Calculated properties

When the ligand transfer F* + Al(CH3)3 → CH3* + AlF(CH3)2, which hands CH3 to a top Hf atom (originally bonded to 5 F and 3 O) on HfO2(-111) (monoclinic, fluorinated surface, 18.3 F/nm²) (1.31 nm² surface cell) is calculated with ωB97M-V//r2SCAN+rVV10 (remark: r2SCAN+rVV10 missed its lab check on barriers; a higher saddle may lie on the way; a more strongly bound state lies off this path; the starting site has a lower form; the surface is metastable, as it has a lower form), the largest cumulative energy rise from any state to a later one on the reaction and desorption pathway is 1.39 eV. We ran rev-vdW-DF2//r2SCAN+rVV10 on the ligand transfer F* + CCl4 → Cl* + CFCl3, which hands Cl to the added Al atom (originally bonded to 5 F) on α-AlF3(01-12) with one added AlF3 unit (1.92 nm² cell) (remark: r2SCAN+rVV10 missed its lab check on barriers; a higher saddle may lie on the way; includes a rearrangement after desorption; the barrier may be largely the molecule's release from another site; the products lie above the transition state) and found that its largest cumulative energy rise from any state to a later one on the reaction and desorption pathway is 1.25 eV. When outward S diffusion at the (100) facet of ferromagnetic Ni (areal density 1.8 S nm⁻², outward hop from the lowest-energy site between 2.15 and 4.3 Å deep to the lowest-energy on-surface site) is calculated with rev-vdW-DF2 (remark: not checked against measurements; a host atom moved far off its site; the saddle leads to a state with a displaced host atom), the overall ΔE‡ (no ZPE correction) is 0.01 eV. We ran rev-vdW-DF2 on inward diffusive transport of O at the mixed Al–Rh termination of RhAl(110) (1.3 O atoms/nm², from the lowest-energy site within 2.15 Å below the surface to the lowest-energy site at a depth of 2.15–4.3 Å) (remark: not checked against measurements) and found that its overall ΔE‡ (no ZPE correction) is 0.38 eV, its ZPE correction to Ea is -0.01 eV and its attempt frequency at 300 °C is 3.3e+12 s⁻¹. We ran RPBE on rescaled rev-vdW-DF2 geometries on near-surface B out-diffusion in Rh(100) (boron at 1.7 atoms per nm², moving from its lowest energy minimum at depths of 2.15 to 4.3 Å to its lowest at depths up to 2.15 Å) (remark: not checked against measurements) and found that its overall ΔE‡ (no ZPE correction) is 1.81 eV. When the reaction O-Ti(NMe2)3* + H2O → O-Ti(NMe2)2(OH)* + HNMe2 (co-reactant's ligand exchange; following O-H* + Ti(NMe2)4 → O-Ti(NMe2)3* + HNMe2; the grafted Ti is bonded to two O of the surface) on amorphous InGaZnO4 with 6.9 OH per nm² (1.16 nm² cell) is calculated with rev-vdW-DF2//r2SCAN+rVV10 (remark: r2SCAN+rVV10 missed its lab check on barriers; a higher saddle may lie on the way; one patch of a glass that a learned potential made; the path ends above the lowest product, and the step's own rise may be far lower), the max(Ej − Ei) over all states i and later states j of the reaction path, including the desorbed state is 0.87 eV. We ran RPBE//r2SCAN+rVV10 on the reaction O-H* + TaCl5 → O-TaCl4* + HCl (first ligand exchange) on hydroxylated monoclinic ZrO2(001), with 7.5 bridging OH per nm² (1.07 nm² cell) (remark: r2SCAN+rVV10 missed its lab check on barriers; a higher saddle may lie on the way; a lower path may exist; the path ends above the lowest product, and the step's own rise may be far lower; the saddle may be that of another motion) and found that its overall barrier Eb (biggest climb from any state to a downstream state, up to and including desorption) is 1.09 eV. When outward diffusion of B at the Mo/Si-terminated tetragonal MoSi2(110) surface (1.9 boron atoms per square nanometer, reaching the best surface site from the best buried site no deeper than 2.15 Å) is calculated with r2SCAN+rVV10 on rescaled rev-vdW-DF2 geometries (remark: not checked against measurements; metastable, as a structure with a displaced host atom lies lower; the highest saddle may be that of a move along the surface; the saddle leads to a state with a displaced host atom), the overall ΔE‡ (no ZPE correction) is 0.20 eV. We ran r2SCAN+rVV10 on the etch step *PdF + *F → PdF2(g) (the Pd is an adatom, and takes F from the terrace) on Pd(111) with 3.8 F/nm² on the terrace (1.05 nm² surface cell) (remark: not checked against measurements; r2SCAN+rVV10's magnetism here may be an artefact; the open-shell product is less sure; the saddle may be that of another motion) and found that its largest cumulative energy rise from any state to a later one on the reaction and desorption pathway is 3.34 eV. When the etch step (*O)2SiF2 + HF(g) + NH3(g) → (*O)SiF3 + *OH + NH3(g) (HF breaking the Si-O back bond, with NH3 as the proton's relay; once the site has reacted with 1 HF) on α-quartz SiO2(10-10) with 7.6 vicinal silanols per nm² (1.31 nm² cell) is calculated with RPBE//r2SCAN+rVV10 (remark: r2SCAN+rVV10 missed its lab check on barriers; a better way to the gas may need less; a lower path may exist; a proton is already shared or passed in the adsorbed state), the max(E_later − E_earlier) over all pairs of states on the reaction pathway, desorption included is 1.14 eV. We ran RPBE//r2SCAN+rVV10 on the etch step *Zn + *OH + HBr(g) → *Zn-Br + H2O(g) (HBr turning OH into H2O) on hydroxylated wurtzite ZnO(10-10), with 3.0 terminal OH, 3.0 bridging OH and 3.0 H2O per nm² (1.34 nm² surface cell) (remark: not checked against measurements; no saddle was found) and found that its max(E_later − E_earlier) over all pairs of states on the reaction pathway, desorption included is 0.05 eV. We ran HSE06-D3(BJ)//r2SCAN+rVV10 with a ωB97M-V cluster correction on the etch step (*Ge)GeF3 + H(g) → *Ge• + GeHF3(g) (H• breaking the last Ge-Ge back bond; once the site has reacted with 2 F2) on Si0.5Ge0.5(100)-(2×1) surface, each dimer atom capped by one F (1.22 nm² surface cell) (remark: r2SCAN+rVV10 missed its lab check on barriers; its electronic state is in doubt; no saddle was found; one random arrangement of the alloy; semilocal DFT tends to lower or remove radicals' barriers) and found that its largest cumulative energy rise from any state to a later one on the reaction and desorption pathway is 0.64 eV. When the ligand transfer F* + Hacac → acac* + HF, which hands acac to a top Sc atom (originally bonded to 5 F) on 5-coordinated surface site of ScF3 (100) (1.62 nm² surface cell) is calculated with ωB97M-V//r2SCAN+rVV10 (remark: r2SCAN+rVV10 missed its lab check on barriers; a higher saddle may lie on the way; a lower path may exist; a more strongly bound state lies off this path), the largest cumulative energy rise from any state to a later one on the reaction and desorption pathway is 1.01 eV. When inward hopping of F at the Al termination of NiAl(100) (1.5 F atoms/nm², from the lowest-energy site within 2.15 Å below the surface to the lowest-energy site at a depth of 2.15–4.3 Å) is calculated with r2SCAN+rVV10 on rescaled rev-vdW-DF2 geometries (remark: not checked against measurements), the overall ΔE‡ (no ZPE correction) is 1.02 eV. When the ligand transfer F* + HI → I* + HF, which hands I to a top Li atom (originally bonded to 5 F) on LiF(100) slab (1.18 nm² surface cell) is calculated with HSE06-D3(BJ)//r2SCAN+rVV10 (remark: r2SCAN+rVV10 missed its lab check on barriers; a higher saddle may lie on the way; no saddle was found; the ligand ends on another atom), the largest cumulative energy rise from any state to a later one on the reaction and desorption pathway is 0.50 eV. We ran rev-vdW-DF2//r2SCAN+rVV10 on the ligand transfer F* + SiCl(CH3)3 → Cl* + SiF(CH3)3, which hands Cl to a top Ga atom (originally bonded to 3 F and 2 O) on fluorinated beta-Ga2O3(010), 11.6 F/nm² (1.37 nm² surface cell) (remark: r2SCAN+rVV10 missed its lab check on barriers; a more strongly bound state lies off this path; the surface is metastable, as it has a lower form) and found that its largest cumulative energy rise from any state to a later one on the reaction and desorption pathway is 0.68 eV. We ran r2SCAN+rVV10 on rescaled rev-vdW-DF2 geometries on inward diffusion of N at the W(110) surface (the most weakly bound atom of an adsorbed layer of 10.5 N atoms/nm² (6 per cell), with the others left on the surface, from its most stable site on the surface to that up to 2.15 Å deep) (remark: not checked against measurements; the saddle leads to a state with another adatom moved) and found that its overall ΔE‡ (no ZPE correction) is 1.95 eV. When the reaction SiH3(g) + H* → SiH4(g) (abstraction by a radical) at a surface Sn atom next to Ge on H-covered Ge(001)-2×1 (2.56 nm² cell) is calculated with HSE06-D3(BJ)//r2SCAN+rVV10 (remark: r2SCAN+rVV10 missed its lab check on barriers; no saddle was found), the max(Ej − Ei) over all states i and later states j of the reaction path, including the desorbed state is 0.33 eV. We ran RPBE//r2SCAN+rVV10 on the ligand transfer F* + TaCl5 → Cl* + TaFCl4, which hands Cl to a top Al atom (originally bonded to 3 O and 3 F) on (0001) surface of fluorinated α-Al2O3, 15.3 F atoms/nm² (1.37 nm² surface cell) (remark: r2SCAN+rVV10 missed its lab check on barriers; a lower path may exist; a surface atom is also pulled from its site; the product has a lower form) and found that its largest cumulative energy rise from any state to a later one on the reaction and desorption pathway is 2.54 eV. We ran HSE06-D3(BJ)//r2SCAN+rVV10 on the reaction N-H* + BCl3 → N-BCl2* + HCl (first ligand exchange) on AlN(10-10), with one NH2 on each top Al and one H on each top N (0.93 nm² cell) (remark: r2SCAN+rVV10 missed its lab check on barriers; the path ends above the lowest product, and the step's own rise may be far lower) and found that its overall barrier Eb (biggest climb from any state to a downstream state, up to and including desorption) is 1.36 eV. We ran RPBE on rescaled rev-vdW-DF2 geometries on outward diffusion of H at the Cu(100) surface (the most weakly bound atom of an adsorbed layer of 15.4 H atoms/nm² (9 per cell), with the others left on the surface, from its most stable site up to 2.15 Å deep to that on the surface) (remark: not checked against measurements; a host atom moved far off its site; metastable, as a structure with another adatom moved lies lower; the saddle leads to a state with another adatom moved) and found that its overall ΔE‡ (no ZPE correction) is 0.43 eV. When the etch step *AsH2 + *AsH → *As + AsH3(g) (AsH3 forming from AsH2 and a neighbouring AsH; once the site has reacted with 3 HBr) on clean GaAs(110) surface (1.35 nm² surface cell) is calculated with HSE06-D3(BJ)//r2SCAN+rVV10 (remark: not checked against measurements; a better way to the gas may need less; the initial surface may have a lower form), the max(E_later − E_earlier) over all pairs of states on the reaction pathway, desorption included is 1.59 eV. When H out-diffusion at the Si/Ti-terminated TiSi(210) surface (axes b < c < a, the most weakly bound atom of an adsorbed layer of 10.3 H atoms/nm² (10 per cell), with the others left on the surface, from its most stable site up to 2.15 Å deep to that on the surface) is calculated with RPBE on rescaled rev-vdW-DF2 geometries (remark: not checked against measurements; the saddle leads to a state with another adatom moved), the overall ΔE‡ (no ZPE correction) is 0.57 eV. When the etch step (*Si)2(*SiH)Si• + FNO(g) → (*Si)2(*SiH)SiF + NO(g) (the dangling bond taking F from FNO) on (2×1)-reconstructed Si(100) surface with each dimer atom capped by a single H (1.18 nm² surface cell) is calculated with r2SCAN+rVV10 (remark: this method missed its lab check on barriers; no saddle was found; other bonds change too; semilocal DFT tends to lower or remove radicals' barriers), the max(E_later − E_earlier) over all pairs of states on the reaction pathway, desorption included is 1.65 eV.